Simulation summary

Within DFT-r2SCAN, Mg on Ru's site at the top of the slip by 1/3[-12-10] on (10-10) in Ru (P63/mmc) (remark: not checked against measurements) is found to have a segregation energy at the site closest to the fault plane (negative = bound) of -0.607 eV.
Within PBEsol on rescaled r2SCAN geometries (VASP), tin occupying the silicon site at a triple Shockley fault with (5,3) stacking on the (0001) plane of SiC (P63mc, #186) (4H polytype, Zhdanov numbers counted towards the Si face, charge 0) (remark: not checked against measurements) is found to have a segregation energy E_seg from a hexagonal site in the bulk to the site nearest the stacking-fault plane (negative values indicate attraction) of 0.040 eV and a segregation energy E_seg for the most favorable site near the fault (referenced to the hexagonal site in the bulk, negative values indicate attraction) of -0.002 eV.
Within RPBE on r2SCAN geometries, the Ir vacancy at the intrinsic stacking fault on (111) in Ir (Fm-3m, #225) (remark: not checked against measurements) is found to have a segregation energy at the site closest to the fault plane (negative = bound) of -0.382 eV.
Within PBEsol on rescaled r2SCAN geometries (VASP), Cd substituting for Ag at an intrinsic stacking fault (ISF) on (111) in Ag (Fm-3m, #225) (remark: not checked against measurements) is found to have a segregation energy at the site closest to the fault plane (negative = bound) of -0.021 eV.
Ni_i at the (111) ESF in Si (Fd-3m, #227) (charge 0) was studied in r2SCAN (VASP) (remark: not checked against measurements), where its minimum segregation energy over sites in or beside the fault (negative for attraction) equals -0.337 eV.
Ti substituting for Ga at an intrinsic stacking fault (ISF) on (111) in GaN (F-43m, #216) (charge +1) was studied in HSE06 on r2SCAN geometries (remark: not checked against measurements), where its dopant segregation energy at the site closest to the fault plane, taken from the side of the polar fault with the lower dopant energy, negative values meaning segregation is favored equals 0.038 eV and its dopant segregation energy at the most favorable site near the fault, taken from the side of the polar fault with the lower dopant energy, negative values meaning segregation is favored equals -0.028 eV.
Tungsten on an aluminum site at a coherent twin boundary (CTB) on (111) in Al (Fm-3m, #225) was studied in r2SCAN (VASP) (remark: not checked against measurements; the reference site may not be converged), where its segregation energy at the site closest to the fault plane (negative = bound) equals -0.066 eV.
Hf in place of one Ni atom 1.7 Å below the Ni/Si-terminated NiSi(111) surface (axes b < a < c, Hf relaxes off the site) was studied in RPBE on rescaled rev-vdW-DF2 geometries (remark: the same calculation in rev-vdW-DF2 missed its lab check on pure metals; a host atom moved far off its site; reference state: metastable, as a structure with a displaced host atom lies lower), where its impurity segregation energy, E(this site) − E(same site type 4.0 Å deep) equals -1.03 eV.
V on Ge's site at the extrinsic stacking fault on (111) in Ge (Fd-3m) (charge +1) was studied in HSE06 on r2SCAN geometries (VASP) (remark: not checked against measurements; the cell has little or no gap; the charge may not stay on the guest), where its segregation energy at the site closest to the fault plane (negative = bound) equals -0.010 eV and its minimum segregation energy among sites near the fault, negative if attractive equals -0.022 eV.
Cr on Ru's site at the antiphase boundary on (112) in RuAl (Pm-3m) (with a shift of 1/2[11-1], after sliding sideways from the ideal structure) was studied in RPBE on r2SCAN geometries (remark: not checked against measurements), where its segregation energy at the site closest to the fault plane (negative = bound) equals -0.622 eV.
Within RPBE on r2SCAN geometries, titanium on a copper site at a coherent twin boundary (CTB) on (111) in Cu (Fm-3m, #225) (remark: not checked against measurements) is found to have a segregation energy at the site closest to the fault plane (negative = bound) of 0.024 eV and a minimum segregation energy among sites near the fault, negative if attractive of -0.008 eV.
Within HSE06 on r2SCAN geometries (VASP), N substituting for P at an intrinsic stacking fault (ISF) on (111) in InP (F-43m, #216) (charge 0) (remark: not checked against measurements) is found to have a segregation energy at the site closest to the fault plane (negative = bound) of -0.007 eV and a minimum segregation energy among sites near the fault, negative if attractive of -0.013 eV.
Mn on In's site at the I2 stacking fault on (0001) in InN (P63mc) (charge -1) was studied in PBEsol on r2SCAN geometries (remark: not checked against measurements), where its dopant segregation energy at the site closest to the fault plane, taken from the side of the polar fault with the lower dopant energy, negative values meaning segregation is favored equals 0.064 eV and its dopant segregation energy at the most favorable site near the fault, taken from the side of the polar fault with the lower dopant energy, negative values meaning segregation is favored equals 0.013 eV.
Within HSE06 on r2SCAN geometries (VASP), sulfur at a substitutional arsenic site at the extrinsic stacking fault on the (111) plane in GaAs (F-43m, #216) (charge +1) (remark: not checked against measurements; uncertain by about 0.005 eV from the potential step across the fault) is found to have a dopant segregation energy at the site closest to the fault plane, taken from the side of the polar fault with the lower dopant energy, negative values meaning segregation is favored of -0.001 eV and a dopant segregation energy at the most favorable site near the fault, taken from the side of the polar fault with the lower dopant energy, negative values meaning segregation is favored of -0.018 eV.
Within r2SCAN+rVV10 on rescaled rev-vdW-DF2 geometries, I-substituted C54-TiSi2(131) (one Ti site, 2.8 Å below the Si/Ti-terminated surface) (axes a < b < c, I relaxes off the site) (remark: the same calculation in rev-vdW-DF2 missed its lab check on pure metals; a host atom moved far off its site; metastable, as a structure with a displaced host atom lies over 1 eV lower; reference state: metastable, as a structure with a displaced host atom lies lower) is found to have an impurity segregation energy, E(this site) − E(same site type 4.6 Å deep) of -0.60 eV.
Ca on Rh's site at the coherent twin boundary on (111) in Rh (Fm-3m) was studied in RPBE on r2SCAN geometries (remark: not checked against measurements), where its segregation energy at the site closest to the fault plane (negative = bound) equals -0.076 eV and its minimum segregation energy among sites near the fault, negative if attractive equals -0.095 eV.